Computed values

| compound | system | functional | distance between the Y and C atoms whose bond is broken in the reaction [Å] | Y-C MBO (bond broken on reaction) | distance between the H and I atoms whose bond is broken in the reaction [Å] | H-I MBO (bond broken on reaction) | yttrium–iodine distance for the bond that the reaction forms [Å] | MBO(Y–I) for the bond formed during the reaction |
|---|---|---|---|---|---|---|---|---|
| the product complex of the gas-phase protolysis YCp3 + HI → YCp2I + CpH | singlet | ωB97X-D3(BJ) | 2.85 | 0.32 | 3.19 | 0.00 | 2.87 | 0.92 |